Calculated properties

A germanium antisite on the aluminum site (GeAl) in CuAlGeS<sub>4</sub> (I-4, No. 82) (at the chemical potential limit most favorable to the defect) was studied in r2SCAN with HSE06 band edges, where its formation energy (E<sub>F</sub> = E<sub>g</sub>/2) equals 0.51 eV.
Within r2SCAN+rVV10 with HSE06 band edges, holmium at the silver position in K2AgAs3Se6 (#14) (in the growth that favours it most) (remark: further charges may be stable) is found to have a formation energy (E<sub>F</sub> = E<sub>g</sub>/2) of 1.88 eV.
Within r2SCAN with HSE06 band edges, interstitial O in CaIn2O4 (Fd-3m) (in the growth that favours it most) is found to have a formation energy (E<sub>F</sub> = E<sub>g</sub>/2) of 2.11 eV.
An arsenic-on-phosphorus substitution (AsP) in beryllium diphosphide (BeP<sub>2</sub>) (C2/c, No. 15) (Wyckoff 4e, fractional coordinates (0, 0.56, 0.25), defect formation energy minimized over allowed chemical potentials) was studied in r2SCAN with HSE06 band edges, where its formation energy (E<sub>F</sub> = E<sub>g</sub>/2) equals 0.07 eV.
Within r2SCAN with HSE06 band edges, interstitial H in LuBiO3 (C2/c) (in the growth that favours it most) is found to have a formation energy (E<sub>F</sub> = E<sub>g</sub>/2) of 0.39 eV.
Within r2SCAN+rVV10 with HSE06 band edges, a hydrogen interstitial (H<sub>i</sub>) in luzonite-type In<sub>3</sub>GaAs<sub>4</sub> (P-43m, No. 215) (at the chemical potential limit most favorable to the defect) is found to have a formation energy (E<sub>F</sub> = E<sub>g</sub>/2) of 1.55 eV.
A fluorine-on-selenium substitution (FSe) in TmAgSe<sub>2</sub> (P2<sub>1</sub>2<sub>1</sub>2<sub>1</sub>, No. 19) (4a site, fractional coordinates 0.23, 0.58, 0.73, growth limit where the defect forms most readily) was studied in r2SCAN with HSE06 band edges, where its formation energy (E<sub>F</sub> = E<sub>g</sub>/2) equals 1.81 eV.
Within r2SCAN+rVV10 with HSE06 band edges, an oxygen-on-sulfur substitution (OS) in hafnium trisulfide (HfS<sub>3</sub>) (P2<sub>1</sub>/m, No. 11) (Wyckoff 2e, fractional coordinates (0.74, 0.25, 0.45), defect formation energy minimized over allowed chemical potentials) is found to have a formation energy (E<sub>F</sub> = E<sub>g</sub>/2) of 1.34 eV.
Within r2SCAN+rVV10 with HSE06 band edges, a hydrogen interstitial (H<sub>i</sub>) in In<sub>8</sub>As<sub>7</sub>P (F-43m, No. 216) (at the chemical potential limit most favorable to the defect) is found to have a formation energy (E<sub>F</sub> = E<sub>g</sub>/2) of 1.24 eV.
An antimony-on-selenium substitution (SbSe) in Bi<sub>4</sub>(P<sub>2</sub>Se<sub>6</sub>)<sub>3</sub> (P-1, No. 2) (Wyckoff position 2i (0.39, 0.83, 0.93), at the chemical potential limit that most favours the defect) was studied in r2SCAN+rVV10 with HSE06 band edges (remark: further charges may be stable), where its formation energy (E<sub>F</sub> = E<sub>g</sub>/2) equals 1.44 eV.
An oxygen-on-phosphorus substitution (OP) in ZnSiAsP (I2<sub>1</sub>2<sub>1</sub>2<sub>1</sub>, No. 24) (at the chemical potential limit most favorable to the defect) was studied in r2SCAN with HSE06 band edges (remark: further charges may be stable), where its formation energy (E<sub>F</sub> = E<sub>g</sub>/2) equals 2.05 eV.
F on O's site in La6MoO12 (R-3) (site 18f at 0.04 0.18 0.89, in the growth that favours it most) was studied in r2SCAN with HSE06 band edges (remark: further charges may be stable), where its formation energy (E<sub>F</sub> = E<sub>g</sub>/2) equals -0.62 eV.